Calculated properties

B$_2$H$_6$ on an otherwise clean Ru(0001) surface, coverage 0.99 per nm², reacted: split into B2H5 (on Ru) and H (on Ru), 2 B-H bonds opened by r²SCAN+rVV10 → net Bader charge on the adsorbate's original atoms -0.62 e, Φ(with adsorbate) − Φ(without adsorbate) -0.25 eV